Calculated properties

cubic Al1 Mo3 [Pm3̄n, #223], Ag incorporated on the Al sublattice by r2SCAN → Bader charge of Ag -0.74 e, magnetic moment of Ag 0 μB, relaxation volume 2.8 Å³, shortest Ag-Mo distance 2.79 Å
hexagonal tantalum diboride [P6/mmm, #191], vacancy-mediated migration of Ag, on the Ta sublattice, in a pair with one Ta vacancy by r2SCAN → Bader charge of Ag (in the lowest state) 0.21 e, magnetic moment of Ag (in the lowest state) 0 μB, relaxation volume (in the lowest state) 0.3 Å³, shortest Ag-B distance (in the lowest state) 2.16 Å